Ga₄Al₂PAs₅ (R3), N atom occupying a P lattice site (N(P)), 1 in every 4 substituted
functional: MACE-MPA-0+D3(BJ) (machine-learned potential)
substitution energy: 0.93 eV

TiAgAl₂ (I4̄m2)
functional: HSE
density of states within about 0.2 eV of the Fermi energy: 0.610 states/eV per atom
average Fermi velocity: 5.075 10⁵ m/s

Fe₅Pt₄Pd (P2/m)
functional: GGA-PBEsol
lowest zone-center optical phonon frequency (negative if imaginary): 59.96 cm⁻¹

SrCa₃Se₄ (Pm3̄m)
functional: GGA-PBEsol
mean atomic volume: 26.6 Å³/atom